First-principles data

bare r-SnO2(110) (r = rutile), ligand transfer O* + CF4 → O-CF3* + F*, which hands F to a top Sn atom (originally bonded to 5 O), 1.29 nm² slab cell by transition-state theory on rev-vdW-DF2//r2SCAN+rVV10 (remark: not checked against measurements; sensitive to the slab's thickness) -> log10 of the reaction rate per free site (s⁻¹) from the gas at 1 Torr and 150 °C -16.4, log10 of the reaction rate per free site (s⁻¹) from the gas at 1 Torr and 250 °C -12.8, log10 of the reaction rate per free site (s⁻¹) from the gas at 1 Torr and 350 °C -10.4, log10 of the rate constant (s⁻¹) from the adsorbed state at 150 °C -9.0, log10 of the rate constant (s⁻¹) from the adsorbed state at 250 °C -4.9, log10 of the rate constant (s⁻¹) from the adsorbed state at 350 °C -2.2
Si(100)-(2×1) with a monolayer of hydrogen (one H on every dimerized Si), reaction Si-H* + BMe3 → Si-BMe2* + CH4 (ligand exchange on a hydrogen-ended surface), A_cell = 1.18 nm² by transition-state theory on HSE06-D3(BJ)//r2SCAN+rVV10 with a ωB97M-V cluster correction (remark: not checked against measurements) -> log10 of the reaction rate per free site (s⁻¹) from the gas phase at 1 Torr and 100 °C -12.8, log10 of the reaction rate per free site (s⁻¹) from the gas phase at 1 Torr and 200 °C -10.1, log10 of the reaction rate per free site (s⁻¹) from the gas phase at 1 Torr and 300 °C -8.3, log10 of the reaction rate per free site (s⁻¹) from the gas phase at 1 Torr and 400 °C -7.0, log10 of the rate constant (s⁻¹) for reaction from the adsorbed state at 100 °C -6.0, log10 of the rate constant (s⁻¹) for reaction from the adsorbed state at 200 °C -2.5
β2 phase of the otherwise clean InAs(001)-(2×4) surface, reaction PH3(g) + Cl* → PH2* + HCl(g) (exchange with a surface group; the molecule's H atom bonds to the surface group's Cl atom, and the rest of the molecule stays on the surface) at a surface In atom at the trench's edge, H on an adjacent As, 2.96 nm² surface cell by transition-state theory on RPBE//r2SCAN+rVV10 (remark: not checked against measurements; the products lie above the transition state; the saddle may be that of another motion) -> log10 of the reaction rate per free site in s⁻¹ from the gas at 1 Torr and 400 °C -5.4, log10 of the reaction rate per free site in s⁻¹ from the gas at 1 Torr and 550 °C -3.8, log10 of the reaction rate per free site in s⁻¹ from the gas at 1 Torr and 700 °C -2.7
hydroxylated bixbyite In2O3(111) with 3.4×10¹⁴ cm⁻² bridging OH groups, reaction (O)2InMe* + H2O → (O)2In(OH)* + CH4 (co-reactant's ligand exchange; following O-H* + InMe3 → O-InMe2* + CH4 and then O-H* + O-InMe2* → (O)2InMe* + CH4; the grafted In is bonded to three O of the surface), in-plane supercell area 1.78 nm² by transition-state theory on RPBE//r2SCAN+rVV10 (remark: r2SCAN+rVV10 missed its lab check on barriers; the barrier may be largely the molecule's release from another site) -> log10 of the reaction rate per free site in s⁻¹ from the gas at 1 Torr and 100 °C -14.7, log10 of the reaction rate per free site in s⁻¹ from the gas at 1 Torr and 200 °C -11.1, log10 of the reaction rate per free site in s⁻¹ from the gas at 1 Torr and 300 °C -8.8, log10 of the reaction rate per free site in s⁻¹ from the gas at 1 Torr and 400 °C -7.1
clean GaN(11-20) surface, reaction PH3(g) → PH2* + H* (dissociative adsorption; PH2 goes to the Ga atom and H to the N atom) at two bonded surface atoms (bare Ga and bare N), A_cell = 1.14 nm² by transition-state theory on rev-vdW-DF2//r2SCAN+rVV10 (remark: r2SCAN+rVV10 missed its lab check on barriers) -> log10 of the reaction rate per free site (s⁻¹) from the gas phase at 1 Torr and 700 °C 1.6, log10 of the reaction rate per free site (s⁻¹) from the gas phase at 1 Torr and 900 °C 1.9, log10 of the reaction rate per free site (s⁻¹) from the gas phase at 1 Torr and 1100 °C 2.2, log10 of the rate constant (s⁻¹) for reaction from the adsorbed state at 700 °C 7.7, log10 of the rate constant (s⁻¹) for reaction from the adsorbed state at 900 °C 8.6, log10 of the rate constant (s⁻¹) for reaction from the adsorbed state at 1100 °C 9.3
H-terminated Ge(001)-(2×1) except at the reaction site, reaction SiHCl3(g) → SiHCl2* + Cl* (dissociative adsorption; SiHCl2 goes to the Ge atom and Cl to the B atom) at the two atoms of one dimer (bare Ge and bare B), in-plane supercell area 2.56 nm² by transition-state theory on rev-vdW-DF2//r2SCAN+rVV10 (remark: r2SCAN+rVV10 missed its lab check on barriers) -> log10 of the reaction rate per free site in s⁻¹ from the gas at 1 Torr and 300 °C -0.1, log10 of the reaction rate per free site in s⁻¹ from the gas at 1 Torr and 400 °C 0.0, log10 of the reaction rate per free site in s⁻¹ from the gas at 1 Torr and 500 °C 0.2, log10 of the rate constant in s⁻¹ from the adsorbed state at 300 °C 8.3, log10 of the rate constant in s⁻¹ from the adsorbed state at 400 °C 8.8, log10 of the rate constant in s⁻¹ from the adsorbed state at 500 °C 9.2
hydroxylated wurtzite ZnO(0001), with 5.6 bridging OH per nm², reaction O-SnMe(NMe2)2* + H2O → O-SnMe(NMe2)(OH)* + HNMe2 (co-reactant's ligand exchange; following O-H* + SnMe(NMe2)3 → O-SnMe(NMe2)2* + HNMe2; the grafted Sn is bonded to one O and one OH of the surface), 1.08 nm² cell by transition-state theory on RPBE//r2SCAN+rVV10 (remark: r2SCAN+rVV10 missed its lab check on barriers; a barrierless path may exist; a higher saddle may lie on the way; the polar slab has an unscreened field; the reference surface relaxed to a lower form; the surface rearranged as it relaxed) -> log10 of the reaction rate per free site in s⁻¹ from the gas at 1 Torr and 400 °C 2.6, log10 of the rate coefficient in s⁻¹ for the barrier crossing out of an intermediate at 100 °C -3.5, log10 of the rate coefficient in s⁻¹ for the barrier crossing out of an intermediate at 200 °C 0.2, log10 of the rate coefficient in s⁻¹ for the barrier crossing out of an intermediate at 300 °C 2.5, log10 of the rate coefficient in s⁻¹ for the barrier crossing out of an intermediate at 400 °C 4.2
otherwise H-covered diamond(001)-2×1, reaction H(g) + F* → HF(g) (abstraction by a radical) at a surface C atom, a neighbouring C bears H, 1.01 nm² cell by transition-state theory on ωB97M-V//r2SCAN+rVV10 with a CCSD(T) cluster correction (remark: r2SCAN+rVV10 missed its lab check on barriers) -> log10 of the reaction rate per free site in s⁻¹ from the gas at 1 Torr and 700 °C -1.0, log10 of the reaction rate per free site in s⁻¹ from the gas at 1 Torr and 900 °C 0.2, log10 of the reaction rate per free site in s⁻¹ from the gas at 1 Torr and 1100 °C 1.0
InN(0001)-(2×2)-In_ad, clean surface, reaction HCl(g) → Cl* + H* (dissociative adsorption; Cl goes to the In adatom and H to the In rest atom) at an adatom and the nearest rest atom (bare In and bare In), in-plane supercell area 1.30 nm² by transition-state theory on rev-vdW-DF2//r2SCAN+rVV10 (remark: r2SCAN+rVV10 missed its lab check on barriers; a barrierless path may exist; its electronic state is in doubt; the path was followed in a higher electronic state) -> log10 of the reaction rate per free site in s⁻¹ from the gas at 1 Torr and 400 °C 4.0, log10 of the reaction rate per free site in s⁻¹ from the gas at 1 Torr and 550 °C 3.9, log10 of the reaction rate per free site in s⁻¹ from the gas at 1 Torr and 700 °C 3.8
a-Si3N4 (NH2 areal density = 4.3 nm⁻², NH areal density = 4.3 nm⁻²), etch step (*N)SiF3 + HF(g) → *NH + SiF4(g) (HF breaking the last Si-N back bond, with a neighbouring group of the surface as the proton's relay; once the site has reacted with 2 HF), scission of the 1.68 Å bond at the Si with starting bonds Si-F 1.57, 1.58, 1.59 Å and Si-N 1.68 Å, in-plane cell area 1.16 nm² by transition-state theory on RPBE//r2SCAN+rVV10 (remark: r2SCAN+rVV10 missed its lab check on barriers; a higher saddle may lie on the way; its edge-sharing tetrahedra may be unusually reactive; one patch of a glass that a learned potential made; one site of one small amorphous model; the reference surface relaxed to a lower form; the surface is metastable, as it has a lower form) -> log10 of the reaction rate per free site in s⁻¹ from the gas phase at 1 Torr and 250 °C 0.0, log10 of the reaction rate per free site in s⁻¹ from the gas phase at 1 Torr and 600 °C 0.7, log10 of the rate constant in s⁻¹ for reaction from the adsorbed state at 25 °C 1.5, log10 of the rate constant in s⁻¹ for reaction from the adsorbed state at 250 °C 5.9, log10 of the rate constant in s⁻¹ for reaction from the adsorbed state at 600 °C 8.2
α-cristobalite SiO2(101) surface with a single-silanol density of 4.9 nm⁻², reaction O-Co(C5H5)* + HCOOH → O-Co(O2CH)* + CpH (co-reactant's ligand exchange; following O-H* + CoCp2 → O-Co(C5H5)* + CpH; the grafted Co is bonded to one O and one OH of the surface), in-plane supercell area 1.63 nm² by transition-state theory on rev-vdW-DF2//r2SCAN+rVV10 (remark: r2SCAN+rVV10 missed its lab check on barriers; a lower path may exist; a spin crossing wasn't calculated; its electronic state is in doubt; the products lie above the transition state; the reference surface isn't in its lowest form) -> log10 of the reaction rate per free site in s⁻¹ from the gas at 1 Torr and 200 °C 0.2, log10 of the reaction rate per free site in s⁻¹ from the gas at 1 Torr and 300 °C 0.4, log10 of the reaction rate per free site in s⁻¹ from the gas at 1 Torr and 400 °C 0.6, log10 of the rate constant in s⁻¹ from the adsorbed state at 100 °C -0.6, log10 of the rate constant in s⁻¹ from the adsorbed state at 200 °C 2.4, log10 of the rate constant in s⁻¹ from the adsorbed state at 300 °C 4.3
H-covered Ge(111), reaction GeCl2(g) + H* → GeHCl2* (insertion in a surface bond) at a surface Ge atom, 1.25 nm² cell by transition-state theory on rev-vdW-DF2//r2SCAN+rVV10 (remark: not checked against measurements) -> log10 of the reaction rate per free site in s⁻¹ from the gas at 1 Torr and 300 °C -4.5, log10 of the reaction rate per free site in s⁻¹ from the gas at 1 Torr and 400 °C -3.6, log10 of the reaction rate per free site in s⁻¹ from the gas at 1 Torr and 500 °C -2.9, log10 of the rate constant in s⁻¹ from the adsorbed state at 300 °C 3.0, log10 of the rate constant in s⁻¹ from the adsorbed state at 400 °C 4.3, log10 of the rate constant in s⁻¹ from the adsorbed state at 500 °C 5.4
bare 4H-SiC(11-20), etch step CHF3(g) → CF2 (on 1 C and 1 Si) + F (on 1 Si) + H (on 1 C) (CHF3 breaking its C-F bond), 1.07 nm² cell by transition-state theory on r2SCAN+rVV10 (remark: not checked against measurements; other bonds change too) -> log10 of the reaction rate per free site (s⁻¹) from the gas at 1 Torr and 600 °C 4.1, log10 of the rate constant (s⁻¹) from the adsorbed state at 25 °C 11.4, log10 of the rate constant (s⁻¹) from the adsorbed state at 250 °C 11.9, log10 of the rate constant (s⁻¹) from the adsorbed state at 600 °C 12.2
2×2-reconstructed AlN(0001) surface with N adatoms and H coverage, reaction CH3(g) + H* → CH4(g) (abstraction by a radical) at a surface N adatom, in-plane supercell area 1.00 nm² by transition-state theory on RPBE//r2SCAN+rVV10 (remark: r2SCAN+rVV10 missed its lab check on barriers; a higher saddle may lie on the way; the barrier may be largely the molecule's release from another site) -> log10 of the reaction rate per free site in s⁻¹ from the gas at 1 Torr and 1100 °C 2.2, log10 of the reaction rate per free site in s⁻¹ from the gas at 1 Torr and 1350 °C 2.6, log10 of the reaction rate per free site in s⁻¹ from the gas at 1 Torr and 1600 °C 2.9
hydroxylated monoclinic HfO2(-111), with 2.3 terminal OH and 2.3 bridging OH per nm², reaction O-InMe2* + H2O → O-InMe(OH)* + CH4 (co-reactant's ligand exchange; following O-H* + InMe3 → O-InMe2* + CH4; the grafted In is bonded to one O and one OH of the surface), 1.31 nm² cell by transition-state theory on rev-vdW-DF2//r2SCAN+rVV10 (remark: r2SCAN+rVV10 missed its lab check on barriers; a higher saddle may lie on the way; a lower path may exist; the barrier may be largely the molecule's release from another site) -> log10 of the reaction rate per free site (s⁻¹) from the gas phase at 1 Torr and 300 °C 2.7, log10 of the reaction rate per free site (s⁻¹) from the gas phase at 1 Torr and 400 °C 2.5, log10 of the rate constant (s⁻¹) for reaction from the adsorbed state at 100 °C -2.2, log10 of the rate constant (s⁻¹) for reaction from the adsorbed state at 200 °C 0.8, log10 of the rate constant (s⁻¹) for reaction from the adsorbed state at 300 °C 2.8, log10 of the rate constant (s⁻¹) for reaction from the adsorbed state at 400 °C 4.2
AlOF (amorphous), ligand transfer F* + HI → I* + HF, which hands I to a top Al atom (originally bonded to 4 F and 2 O), 1.39 nm² slab cell by transition-state theory on r2SCAN+rVV10 (remark: this method missed its lab check on barriers; a higher saddle may lie on the way; a lower path may exist; one site of one small amorphous model; the barrier may be largely the molecule's release from another site; the products lie above the transition state; the starting site has a lower form) -> log10 of the reaction rate per free site (s⁻¹) from the gas at 1 Torr and 150 °C -2.9, log10 of the reaction rate per free site (s⁻¹) from the gas at 1 Torr and 250 °C -2.0, log10 of the reaction rate per free site (s⁻¹) from the gas at 1 Torr and 350 °C -1.4, log10 of the rate constant (s⁻¹) from the adsorbed state at 150 °C -0.3, log10 of the rate constant (s⁻¹) from the adsorbed state at 250 °C 2.1, log10 of the rate constant (s⁻¹) from the adsorbed state at 350 °C 3.7
(2×1) Si0.5Ge0.5(100) with one hydrogen atom chemisorbed on each atom of the surface dimers, etch step (*Ge)(*Si)(*SiH)GeH + H2O(g) → (*Ge)(*SiH)GeH(OH) + *SiH (H2O breaking the Ge-Si back bond), Ge site, starting neighbours H 1.54 Å, Si 2.40 Å, Si 2.46 Å, Ge 2.44 Å, the 2.40 Å bond breaks, 1.22 nm² surface cell by transition-state theory on HSE06-D3(BJ)//r2SCAN+rVV10 (remark: r2SCAN+rVV10 missed its lab check on barriers; one random arrangement of the alloy) -> log10 of the reaction rate per free site in s⁻¹ from the gas phase at 1 Torr and 25 °C -25.4, log10 of the reaction rate per free site in s⁻¹ from the gas phase at 1 Torr and 250 °C -13.5, log10 of the reaction rate per free site in s⁻¹ from the gas phase at 1 Torr and 600 °C -7.1, log10 of the rate constant in s⁻¹ for reaction from the adsorbed state at 25 °C -19.5, log10 of the rate constant in s⁻¹ for reaction from the adsorbed state at 250 °C -6.5
bare GaAs(001)-c(4×4) (β structure), reaction Sb(CH3)3(g) → Sb(CH3)2* + CH3* (dissociative adsorption) at the two atoms of one dimer (bare As and bare As), site: central dimer of a block, cell area: 1.28 nm² by transition-state theory on rev-vdW-DF2//r2SCAN+rVV10 (remark: r2SCAN+rVV10 missed its lab check on barriers; one fragment hasn't reached its own site) -> log10 of the reaction rate per free site in s⁻¹ from the gas at 1 Torr and 400 °C -10.7, log10 of the reaction rate per free site in s⁻¹ from the gas at 1 Torr and 550 °C -8.3, log10 of the reaction rate per free site in s⁻¹ from the gas at 1 Torr and 700 °C -6.5, log10 of the rate constant in s⁻¹ from the adsorbed state at 400 °C -1.8, log10 of the rate constant in s⁻¹ from the adsorbed state at 550 °C 1.1, log10 of the rate constant in s⁻¹ from the adsorbed state at 700 °C 3.1
bare Al(111), reaction Ni(CO)4 → Ni(CO)3* + CO* (dissociative adsorption), 1.10 nm² cell by transition-state theory on r2SCAN+rVV10 (remark: this method missed its lab check on barriers; the saddle may be that of another motion) -> log10 of the reaction rate per free site in s⁻¹ from the gas at 1 Torr and 200 °C 4.0, log10 of the reaction rate per free site in s⁻¹ from the gas at 1 Torr and 300 °C 3.4, log10 of the reaction rate per free site in s⁻¹ from the gas at 1 Torr and 400 °C 3.0, log10 of the rate coefficient in s⁻¹ for the barrier crossing out of an intermediate at 100 °C 10.9, log10 of the rate coefficient in s⁻¹ for the barrier crossing out of an intermediate at 200 °C 11.4, log10 of the rate coefficient in s⁻¹ for the barrier crossing out of an intermediate at 300 °C 11.7
amorphous Al2O3 with a surface OH concentration of 7.2 × 10¹⁴ cm⁻², etch step *Al + *OH + HF(g) → *Al-F + H2O(g) (HF turning OH into H2O), 1.11 nm² slab cell by transition-state theory on ωB97M-V//r2SCAN+rVV10 (remark: not checked against measurements; a barrierless path may exist; one patch of a glass that a learned potential made; other bonds change too; the products lie above the transition state; the surface is metastable, as it has a lower form) -> log10 of the reaction rate per free site (s⁻¹) from the gas at 1 Torr and 600 °C 4.2, log10 of the rate constant (s⁻¹) from the adsorbed state at 25 °C 6.7, log10 of the rate constant (s⁻¹) from the adsorbed state at 250 °C 8.7, log10 of the rate constant (s⁻¹) from the adsorbed state at 600 °C 9.8
TiN(111)-Ti termination, bare, etch step CF4(g) → CF3 (on 3 Ti) + F (on 3 Ti) (CF4 breaking its C-F bond), 0.93 nm² slab cell by transition-state theory on rev-vdW-DF2//r2SCAN+rVV10 (remark: not checked against measurements; r2SCAN+rVV10's magnetism here may be an artefact) -> log10 of the reaction rate per free site (s⁻¹) from the gas at 1 Torr and 25 °C -4.0, log10 of the reaction rate per free site (s⁻¹) from the gas at 1 Torr and 250 °C -0.8, log10 of the reaction rate per free site (s⁻¹) from the gas at 1 Torr and 600 °C 1.1
H-covered Ge(001)-2×1, reaction BCl3(g) + H* → BCl2* + HCl(g) (exchange with a surface group; the two bonds swap partners) at a surface Sn atom next to Ge, 2.56 nm² cell by transition-state theory on ωB97M-V//r2SCAN+rVV10 with a CCSD(T) cluster correction (remark: not checked against measurements) -> log10 of the reaction rate per free site in s⁻¹ from the gas at 1 Torr and 300 °C -9.3, log10 of the reaction rate per free site in s⁻¹ from the gas at 1 Torr and 400 °C -7.5, log10 of the reaction rate per free site in s⁻¹ from the gas at 1 Torr and 500 °C -6.2, log10 of the rate constant in s⁻¹ from the adsorbed state at 300 °C -0.5, log10 of the rate constant in s⁻¹ from the adsorbed state at 400 °C 1.6, log10 of the rate constant in s⁻¹ from the adsorbed state at 500 °C 3.1
bare (0001) surface of hexagonal La2O3, etch step CH2F2(g) → CH2F (on 1 La and 1 O) + F (on 3 La), with the surface's La-O formed (CH2F2 breaking its C-F bond), A_cell = 1.20 nm² by transition-state theory on HSE06-D3(BJ)//r2SCAN+rVV10 (remark: not checked against measurements; a lower path may exist) -> log10 of the reaction rate per free site in s⁻¹ from the gas phase at 1 Torr and 25 °C -30.4, log10 of the reaction rate per free site in s⁻¹ from the gas phase at 1 Torr and 250 °C -16.4, log10 of the reaction rate per free site in s⁻¹ from the gas phase at 1 Torr and 600 °C -8.7, log10 of the rate constant in s⁻¹ for reaction from the adsorbed state at 25 °C -24.9, log10 of the rate constant in s⁻¹ for reaction from the adsorbed state at 250 °C -8.7, log10 of the rate constant in s⁻¹ for reaction from the adsorbed state at 600 °C 0.0
fluorinated β-Ga2O3 (010) surface with an F coverage of 11.6 nm⁻², ligand transfer F* + SiH2Cl2 → Cl* + SiH2FCl, which hands Cl to a top Ga atom (originally bonded to 3 F and 2 O), 1.37 nm² slab cell by transition-state theory on rev-vdW-DF2//r2SCAN+rVV10 (remark: r2SCAN+rVV10 missed its lab check on barriers; a lower path may exist; the surface is metastable, as it has a lower form) -> log10 of the reaction rate per free site (s⁻¹) from the gas at 1 Torr and 250 °C 4.2, log10 of the reaction rate per free site (s⁻¹) from the gas at 1 Torr and 350 °C 3.5, log10 of the rate constant (s⁻¹) from the adsorbed state at 150 °C 11.9, log10 of the rate constant (s⁻¹) from the adsorbed state at 250 °C 12.1, log10 of the rate constant (s⁻¹) from the adsorbed state at 350 °C 12.2